[DFT (PBEsol)] trigonal HfAuAl intermetallic (P31m, trigonal), neutral V(Hf), 27-atom cell, from the pure elements: formation energy = 2.57 eV
[r2SCAN meta-GGA] hexagonal sodium gold sulfide NaAuS (P63/mmc, hexagonal), neutral V(S), 24-atom cell (remark: doubtful): net spin moment of the cell = 0.194 μB, largest spin moment on one atom = 0.024 μB
[DFT (PBEsol)] hafnium selenide Hf2Se, slab model of the (0001) surface, about 12 Å thick, with Sn for the outermost Hf: density of states within about 0.2 eV of the Fermi level = 0.426 states/eV per atom
[mBEEF] cubic Fe3Ir intermetallic (Fm-3m, cubic), Co(Fe) (next to 8 Fe), 1 in 24: density of states within about 0.4 eV of the Fermi level = 0.518 states/eV per atom, spin polarisation near the Fermi level = -22.29 %, net spin moment of the cell = 75.69 μB, largest spin moment on one atom = 3.048 μB